crystal & case & theory & remark & quadrupole coupling C_Q of ¹⁷O [MHz] & field-gradient asymmetry η \\
\hline
amorphous 4:1:1 indium-gallium-zinc oxide & O atom (of a hydroxyl; neighbours In at 2.25 Å (which has 6 O), In at 2.36 Å (6 O), In at 2.37 Å (4 O); H at 0.999 Å; 1.0 Å from the defect) at interstitial H (charge -1; as a hydroxyl; nearest metals In at 2.6 Å, In at 2.6 Å, In at 2.7 Å, Ga at 3.1 Å and In at 3.1 Å) & r2SCAN meta-GGA & such values missed their lab check; a learned potential made the glass; metals trap two of the electrons, and in HSE06 such forms are almost never as stable as charge +1; includes a lasting rearrangement of the glass & -3.94 & 0.81 \\